When CdI2-type hafnium diselenide is calculated with DFT-r2SCAN, the orientationally averaged effective hole mass (harmonic average) is 0.325 m0.

When Nb3Mo3PbGe (R3, rhombohedral) is calculated with PET-OMAD-S (machine-learned potential), the compression modulus is 187 GPa.

When VPt3Se4Te4 (P3m1, trigonal) (no spin) is calculated with DFT-r2SCAN, the electronic density of states near the Fermi level (within about 0.4 eV) is 0.461 states/eV per atom.

When EuNi (Cmcm) is calculated with DFT-PBEsol, the atomic volume is 20.9 Å³/atom.

When Hf5Fe4Ga (P4/mmm, tetragonal) is calculated with DFT-HSE06 (remark: doubtful), the spin polarization ratio near the Fermi energy is 38.75 %.

When WIrCoCu (F-43m, cubic) is calculated with DFT-PBEsol, the lowest optical phonon frequency at Γ (imaginary shown as negative) is 150.3 cm⁻¹.

When HfPtSe2Te2 (C2/m) is calculated with MS0 (remark: doubtful: it includes the strain energy of another functional's geometry), the heat of formation is -0.70 eV per atom.

We ran BLYP on TaCoNiGa (F-43m) (on the lattice of TaCoNiAl) and found that its computed E_g is 0.00 eV.

We ran DFT-r2SCAN on BaCaSbH (P6_3mc, hexagonal) and found that its second-order elastic constant C33 is 32.00 GPa, its second-order elastic constant C44 is 19.52 GPa, its Poisson's ratio (Voigt–Reuss–Hill average) is 0.279, its v_L (polycrystal) is 3.530 km s⁻¹, its isotropic aggregate V_S is 1.955 km s⁻¹ and its Debye temperature from elastic constants is 202.3 K.

When Mn4AlC2As (P-6m2) (no spin) is calculated with rVV10, the electronic density of states near the Fermi level (within about 0.2 eV) is 1.078 states/eV per atom.

When B1 cadmium(II) sulfide (at 2.5 GPa) is calculated with DFT-HSE06, the computed E_g is 1.24 eV. Experiment gives CdS (P63mc) at ambient pressure a band gap of 2.5 eV (298 K).

When Zn3PrBi2 (P-3m1) (on the lattice of Li3PrBi2) is calculated with DFT-PBEsol, the average nearest-neighbor distance is 2.894 Å and the first-shell ⟨d⟩ at the Zn site is 3.143 Å.